[r2SCAN] Sn₂Ga₂Ba (I4/mmm, No. 139): Ga–Sn nearest-neighbor distance = 2.82 Å, Ba–Ga nearest-neighbor distance = 3.68 Å
[r²SCAN+rVV10] C3H8N2O6Zn (P212121): N–H nearest-neighbor distance = 1.02 Å, H–C nearest-neighbor distance = 1.10 Å, C–O nearest-neighbor distance = 1.25 Å, Zn–O nearest-neighbor distance = 2.05 Å
[r2SCAN] Ir₃RuSr₈O₁₆ (I-4, No. 82): Ru–O nearest-neighbor distance = 1.94 Å, Ir–O nearest-neighbor distance = 1.98 Å, Sr–O nearest-neighbor distance = 2.44 Å
[r2SCAN] Cu₉Ca₂Sr (R-3m, No. 166): Cu–Cu nearest-neighbor distance = 2.50 Å, Sr–Cu nearest-neighbor distance = 3.02 Å, Ca–Cu nearest-neighbor distance = 3.03 Å